First-principles data

At the PBEsol level, the (10-10) surface of MgScPtSi (P63mc) (3.7 Å film) shows a surface energy σ of 1.65 J/m2. At the PBEsol level, the Cu3Au-type MnNi3 (1 1 1) surface (thickness t = 4.1 Å) (remark: doubtful: it includes the strain energy of another functional's geometry) shows a surface energy σ of 2.75 J/m2. According to PBEsol+D3(BJ), the wurtzite cadmium(II) telluride (11-20) surface (thickness t = 7.0 Å) has a surface energy σ of 0.48 J/m2. According to PBEsol, the orthorhombic Fe1 Ni1 (0 0 1) surface (Pmma) (thickness t = 12.9 Å) has a surface energy σ of 2.43 J/m2.